At the r2SCAN on r2SCAN+rVV10 geometries level, the adsorbed product of the step O-HfCl3* + N2H4 → O-HfCl2(NHNH2)* + HCl (earlier: HfCl4 binds at O-H and loses Cl as HCl) on α-cristobalite SiO2(101) surface with 4.9 single silanol groups per nm² (areal coverage of 0.61 per square nanometer) (remark: the product may have lower forms) shows a change in vacuum level on adsorption (after minus before) of 0.01 eV.
At the r2SCAN on r2SCAN+rVV10 geometries level, reacted NF3 (split into N (on Si) and 3 × F (on Si)) on Cl–Si(100)(2×1) with one Si–Cl bond per dimer atom (areal coverage of 0.85 per square nanometer) (remark: other products may be lower) shows a change in vacuum level on adsorption (after minus before) of 0.09 eV.
At the r2SCAN on r2SCAN+rVV10 geometries level, reacted HfI4 (split into HfI3 (on N) and I (on Si)) on amorphous Si3N4 surface with 4.3 NH2 and 4.3 NH groups per nm² (areal coverage of 0.86 per square nanometer) (remark: one small patch, and a learned potential made the glass; the surface is metastable, as it has a lower form; other products may be lower) shows a change in vacuum level on adsorption (after minus before) of 2.28 eV.
At the r2SCAN on r2SCAN+rVV10 geometries level, intact adsorbed SiMe3Cl on bare AlN(10-10) (coverage 1.08 per nm²) (remark: at best metastable, as a reacted form is lower) shows a change in vacuum level on adsorption (after minus before) of -1.13 eV.
At the r2SCAN on r2SCAN+rVV10 geometries level, reacted SiH2I2 (split into H2ISi (on O) and I (on Zn)) on pristine am-InGaZnO4 surface (areal coverage of 0.86 per square nanometer) (remark: one small patch, and a learned potential made the glass; other products may be lower) shows a change in vacuum level on adsorption (after minus before) of -0.20 eV.
According to r2SCAN on r2SCAN+rVV10 geometries, intact adsorbed InMe3 on pristine (-111) facet of m-HfO2 (areal coverage of 0.76 per square nanometer) has a change in vacuum level on adsorption (after minus before) of -0.10 eV.
According to r2SCAN on r2SCAN+rVV10 geometries, intact adsorbed HfCp2Cl2 on amorphous Al2O3 bearing 7.2 OH groups per square nanometer (areal coverage of 0.90 per square nanometer) (remark: one small patch, and a learned potential made the glass; the surface is metastable, as it has a lower form) has a change in vacuum level on adsorption (after minus before) of -0.18 eV.
According to r2SCAN on r2SCAN+rVV10 geometries, the adsorbed product of the step O-H* + SiMe3(NMe2) → O-SiMe3* + HNMe2 on hydroxylated wurtzite ZnO(0001), with 5.6 bridging OH per nm² (coverage 0.92 per nm²) (remark: the slab has an unscreened polarization field; the product may have lower forms) has a change in vacuum level on adsorption (after minus before) of 0.37 eV.
At the r2SCAN on r2SCAN+rVV10 geometries level, the adsorbed product of the step N-H* + HfCl4 → N-HfCl3* + HCl on NH2/H-terminated GaN(10-10) (one NH2 on each top-layer Ga, one H on each top-layer N) (areal coverage of 1.01 per square nanometer) (remark: the product may have lower forms) shows a change in vacuum level on adsorption (after minus before) of 1.57 eV.